Simulation summary

A Zn atom (bonded to 5 O; 3.54 Å from the defect) at interstitial H (charge -1; as a hydroxyl; nearest metals Zn at 2.3 Å, Zn at 2.5 Å, Zn at 2.5 Å, Zn at 2.5 Å and In at 2.8 Å) in amorphous ternary oxide containing indium and zinc in a mole ratio of 1 to 5 was studied in HSE06 on r²SCAN geometries (remark: such values missed their lab check; a learned potential made the glass; it may ionize in a larger cell; metals trap two of the electrons, and in HSE06 such forms are almost never as stable as charge +1; includes a lasting rearrangement of the glass), where its quadrupole coupling C_Q of ⁶⁷Zn equals 12.0 MHz.
A Hf(Al) center in ScAl [Pm-3m] (Δμ_i ≤ 0 and vacancy E_f ≥ 0 as the only bounds on the rich limits, no limits from other compounds) was studied in r2SCAN meta-GGA (remark: not checked against measurements), where its solution energy (Sc-rich, Hf from bulk Hf) equals -0.13 eV and its solution energy (Al-rich, Hf from bulk Hf) equals 0.85 eV.
Within r2SCAN meta-GGA, a Ga atom (bonded to 4 O; 3.65 Å from the defect) at an O vacancy holding one H (charge +1; as H on metal; the missing O was bonded to 1 Ga and 3 Zn; nearest metals Zn at 2.0 Å, Zn at 2.0 Å, Ga at 2.1 Å, Zn at 2.1 Å and Ga at 3.2 Å) in amorphous ternary oxide containing gallium and zinc in a mole ratio of 1 to 1 (remark: not checked against measurements; a learned potential made the glass; without the cell's charged background, about 0.2 eV higher per unit of positive charge; with the core hole its sign may differ) is found to have an initial-state Ga 1s binding-energy shift (relative to its element's mean in the defect-free film) of 0.47 eV and an initial-state Ga 1s binding-energy shift (relative to the same atom without the defect) of 0.19 eV.
Within r²SCAN with semicore states, an In atom (bonded to 6 O at 2.15 to 2.52 Å) in amorphous ternary oxide containing indium and gallium in a mole ratio of 2 to 1 (quenched sample no. 3, free of defects) (remark: such values missed their lab check, which had only other elements; a learned potential made the glass; the sign means little, as η is near 1) is found to have a quadrupole coupling C_Q of ¹¹⁵In of -150 MHz.
The O(i)-Al(Y) complex in cubic Y2O3 [Ia-3] (charge +1, spin 1/2, on the Y site with 6 O at a mean 2.28 Å, about C1 symmetry, nucleus: O with 4 Y at 2.23 to 2.33 Å, 2.78 Å from the atom with the most spin) was studied in HSE06 hybrid DFT (remark: this charge is never the stable one), where its net p spin on the atom (in its PAW sphere) equals 0.035 electrons.
Within DD-PBE0 on HSE06 geometries, the Sc(Al)-Be(Al) complex in AlN (charge 0, spin 1/2, about C1 symmetry, nucleus: Al with 4 N at 1.86 to 1.89 Å, 1.89 Å from the atom with the most spin) (remark: the isotropic part lacks core polarization) is found to have an isotropic ²⁷Al hyperfine coupling a of -26.6 MHz and an axial ²⁷Al hyperfine coupling b (A∥ = a + 2b) of 1.03 MHz.
the gas-phase electron-impact dissociative ionization WF5(NiPr2) + e⁻ → NiPr2⁺ (rearranged) + WF5 + 2e⁻ was studied in ωB97M-V//ωB97X-D3(BJ) (remark: not checked against measurements), where its thermochemical threshold energy at 0 K equals 7.50 eV.
Within r²SCAN + one-dimensional multiphonon theory with HSE06 coupling, a Fe(Sn) center in cassiterite (SnO2) (spin magnetic moments of 3 and 4 μB in charge states +1 and 0, respectively) (remark: a lower electronic state was found; other routes probably dominate; such values missed their lab check badly, and real capture can be far faster) is found to have a direct multiphonon capture cross-section at 300 K (hole capture at charge 0) of 5.1e-18 cm².
Within r²SCAN+rVV10, the reaction H2O(g) → O(surface) + H2(g) on Ge(111) whose top Ge atoms each carry one H, after 21.7 O per nm² have adsorbed (cell area 1.25 nm²) (remark: this method missed its lab check on metals; a rebuilt layer, which a real surface needn't reach) is found to have a mean reaction energy (from zero up to this coverage) of -0.16 eV.
Ni(CH2CHCH2)2* → Ni(CH2CHCH2)(CH2CHCH)* + H* on Cl-precovered Ni/Si-terminated NiSi(111) (5.2 Cl/nm²) (A = 1.16 nm²) was studied in harmonic transition-state theory on optB88-vdW//rev-vdW-DF2 (remark: the same calculation in rev-vdW-DF2 missed its lab check on clean surfaces' barriers; the barrier may be too high, as the path starts above the reactants' lowest state; the layer rearranges into a higher form than its reference, and a lower one may exist; the search may have missed a lower arrangement of the layer; may be too fast, as any rise to the separated fragments isn't counted), where its log10 of the reaction probability per collision from the gas (300 °C, if the layer doesn't block it) equals -2.1.
vacancy-compensated, anion-doped Pca2₁ HfO2 with N on 3.12% of anion sites and 1.56% of O sites empty (in-plane lattice fixed to that of the (111)-oriented polar phase under +2% biaxial strain, own lowest-energy orientation, Hf32O61N2 supercell) was studied in DFT (PBEsol) (remark: not checked against measurements), where its shortest edge of the pseudocubic cell equals 5.061 Å, its middle edge of the pseudocubic cell equals 5.086 Å and its longest edge of the pseudocubic cell equals 5.281 Å.
Al on Si's site next to Hf on Si's site in α-quartz SiO2 [P3221] (charge 0, C1 symmetry) was studied in PBEsol at r²SCAN's lattice, where its mean distance from Al to 4 O neighbours (for the defect's Al) equals 1.741 Å.
Within LAK on r²SCAN geometries, amorphous In-Zn oxide (In:Zn = 5:1) (defect-free) (remark: such values missed their lab check; a learned potential made the glass) is found to have a mean size of the quadrupole coupling C_Q of ⁶⁷Zn (highest of 7 quenched samples) of 23.7 MHz and a scatter (1σ) of the mean size of the quadrupole coupling C_Q of ⁶⁷Zn (over 7 quenched samples) of 1.8 MHz.
Within HSE06 hybrid DFT, the complex formed by interstitial vanadium and Au at a substitutional site in Si (charge +1, spin 1/2, about C2v symmetry, nucleus: V with 9 Si at 2.43 to 2.77 Å and 1 Au at 2.75 Å, part of the defect and with the most spin) (remark: transition-metal guests' couplings missed their lab check; the ground state is unsure; may be spin-contaminated; the orbital term is left out, and may be large) is found to have a principal ⁵¹V hyperfine value (smallest in size) of -133 MHz, a principal ⁵¹V hyperfine value (middle in size) of -170 MHz, a principal ⁵¹V hyperfine value (largest in size) of -207 MHz and a core-polarization part of the isotropic ⁵¹V hyperfine coupling of -535 MHz.
An Ir(C) center in C [Fd-3m] (charge state -1, free-carrier scattering neglected) was studied in PBEsol (partly with r²SCAN force constants) + T-matrix and Boltzmann transport (remark: the same calculation in r2SCAN missed its lab check on dopants that give free carriers; from a small supercell, whose images affect the defect strongly; the force constants are rough), where its threshold defect concentration (lowering the lattice thermal conductivity at 300 K by 10%) equals 8.4e+17 cm⁻³ and its threshold defect concentration (lowering the lattice thermal conductivity at 300 K by 50%) equals 1.2e+19 cm⁻³.
Within r²SCAN+rVV10, the etch step CH3F(g) → CH3 (on 1 O) + F (on 1 Al) (CH3F breaking its C-F bond) on bare α-Al2O3(1-102) (1.22 nm² cell) is found to have a highest occupied level of the slab (before the step, relative to vacuum) of -6.57 eV, a lowest unoccupied level of the slab (before the step, relative to vacuum) of -1.81 eV and a change in the cell's outward dipole (at the transition state, from the surface before the step) of 0.17 e Å.